Simulation summary

Compound; Method; Distance to the nearest Se atom (at its lowest site) [Å]; Height above the clean surface's outermost atom (at its lowest site) [Å]; Bader charge (at its lowest site) [e]; Magnitude of its Hirshfeld spin moment (at its lowest site) [μB]
a single Au adatom on monolayer WSe2 under 1.5% of biaxial tension; r2SCAN+rVV10; 2.52; 2.23; -0.13; 0.61